First-principles data

[r2SCAN+U] NiPd2F6 (P-31m, trigonal): mean atomic volume = 13 Å^3/atom
[r²SCAN] GdZr4C4N (P4/nmm, tetragonal): mean atomic volume = 14 Å^3/atom